Q: What does GGA-PBEsol give for PtNiGeSi (Pm, No. 6) (pressurized to 7.5 GPa)?
A: The maximum distance from Pt to its first-shell neighbors is 2.878 Å and the volume change is -3.803 %.

Task: estimate the GGA-PBEsol result for MnP-type platinum silicide (+2% axial strain in the [100] direction).
Answer: maximum distance from Pt to its first-shell neighbors 2.928 Å and average Poisson strain -0.624 %

Q: What does GGA-PBEsol give for Ni2PtPd (C2/m, No. 12) (-3% biaxial strain parallel to (001))?
A: The maximum distance from Pt to its first-shell neighbors is 2.705 Å and the relative change in the (001) interplanar spacing is 3.385 %.

Task: estimate the GGA-PBEsol result for PtPd2Ni5Si8 (Pm) (-3% biaxial strain in the (100) plane).
Answer: maximum distance from Pt to its first-shell neighbors 2.825 Å and relative change in the (100) interplanar spacing 3.054 %

Task: estimate the GGA-PBEsol result for Fe2PtNi9 (Cmmm, No. 65) (-0.8% axial strain in the [100] direction).
Answer: maximum distance from Pt to its first-shell neighbors 2.558 Å and average Poisson strain 0.243 %

Task: estimate the GGA-PBE result for Pt4Zn3Ga3 (P2/m, No. 10) (+0.8% biaxial strain parallel to (001)).
Answer: maximum distance from Pt to its first-shell neighbors 3.048 Å and relative change in the (001) interplanar spacing -0.895 %

Q: What does r²SCAN give for CoPt2NiSi4 (Pm) (-3% biaxial strain in the (010) plane)?
A: The maximum distance from Pt to its first-shell neighbors is 2.887 Å and the relative change in the (010) interplanar spacing is 3.678 %.

Q: What does r²SCAN give for PtCo3Ge2Si2 (Pm, No. 6) (pressurized to 12 GPa)?
A: The maximum distance from Pt to its first-shell neighbors is 2.836 Å and the volume change is -5.489 %.

Task: estimate the GGA-PBEsol result for Fe3Co4Pt (Cmmm, No. 65) (-2.4% axial strain in the [001] direction).
Answer: maximum distance from Pt to its first-shell neighbors 2.639 Å and average Poisson strain 1.046 %

Q: What does GGA-PBE give for PtPd5Si3 (Amm2, No. 38) (+2.25% axial strain in the [001] direction)?
A: The maximum distance from Pt to its first-shell neighbors is 2.490 Å and the average Poisson strain is -0.904 %.

Task: estimate the GGA-PBEsol result for FeCoPt (Imm2, No. 44).
Answer: maximum distance from Pt to its first-shell neighbors 2.632 Å

Task: estimate the GGA-PBEsol result for PtIrSi2 (Pmn21, No. 31) (+2% biaxial strain parallel to (001)).
Answer: maximum distance from Pt to its first-shell neighbors 2.965 Å and relative change in the (001) interplanar spacing -1.734 %

Task: estimate the GGA-PBE result for IrPt2NiSi4 (Pm) (at 4 GPa).
Answer: maximum distance from Pt to its first-shell neighbors 2.922 Å and volume change -2.059 %

Task: estimate the GGA-PBEsol result for Pt3PdSi4 (Pm, No. 6) (+1.5% axial strain in the [100] direction).
Answer: maximum distance from Pt to its first-shell neighbors 2.913 Å and average Poisson strain -0.509 %

Task: estimate the GGA-PBE result for PtNi3Ge2Si2 (Pm, No. 6) (+1% biaxial strain parallel to (100)).
Answer: maximum distance from Pt to its first-shell neighbors 2.888 Å and relative change in the (100) interplanar spacing -0.944 %

Task: estimate the GGA-PBE result for Ru4PtCu4Al3 (Cm, No. 8) (-2% biaxial strain parallel to (001)).
Answer: maximum distance from Pt to its first-shell neighbors 2.766 Å and relative change in the (001) interplanar spacing 2.322 %